1. reaction Ir(acac)3(g) + 6 HCHO(g) → Ir(s) + 9/2 C2H4(g) + 12 CO(g) + 15/2 H2(g), acac: acetylacetonate: ωB97M(2) with measured sublimation enthalpies (remark: the same calculation in ωB97M-V missed its lab check) reaction enthalpy at 298 K 7.39 eV
2. reaction MoHCp(CO)3(g) + 5/2 HCHO(g) → Mo(s) + 5/2 C2H2(g) + 11/2 CO(g) + 3 H2(g): ωB97M-V with measured sublimation enthalpies (remark: this method missed its lab check) reaction enthalpy at 298 K 5.83 eV
3. the reaction Ru(PhEt)(chd)(g) + 16 N2O(g) → Ru(s) + C6H6(g) + 8 CO2(g) + 6 H2(g) + 16 N2(g), PhEt: ethylbenzene, chd: 1,3-cyclohexadiene: CCSD(T) with measured sublimation enthalpies reaction enthalpy at 298 K -47.83 eV
4. reaction Rh(cod)Cp(g) + 26 H2O(g) → Rh(s) + 13 CO2(g) + 69/2 H2(g), cod: 1,5-cyclooctadiene: ωB97M-V with measured sublimation enthalpies (remark: this method missed its lab check) reaction enthalpy at 298 K 10.38 eV
5. reaction NbH3Cp2(g) + 4 SiH3N(CH3)2(g) → NbSi2(s) + 2 cyclo[CH(SiH3)CHCHCHCH](g) + 4 CH3NCH2(g) + 13/2 H2(g): ωB97M-V with measured sublimation enthalpies and rev-vdW-DF2's formation energy of the solid (remark: this method missed its lab check) reaction enthalpy at 298 K 4.46 eV
6. reaction Ni(dmap)2(g) + Si2H6(g) → NiSi2(s) + CH3N(CH3)CH2C(CH3)O(g) + CH3CHCH2(g) + CH3NCH2(g) + 3 H2(g) + H2O(g), dmap: 1-dimethylamino-2-propoxide: ωB97M-V with measured sublimation enthalpies and rev-vdW-DF2's formation energy of the solid (remark: this method missed its lab check) reaction enthalpy at 298 K -0.42 eV
7. reaction TiBr4(g) + 3 Al(CH3)3(g) → Al3Ti(s) + 5/2 C2H6(g) + 4 CH3Br(g): ωB97M(2) with measured sublimation enthalpies and rev-vdW-DF2's formation energy of the solid (remark: the same calculation in ωB97M-V missed its lab check) reaction enthalpy at 298 K 2.51 eV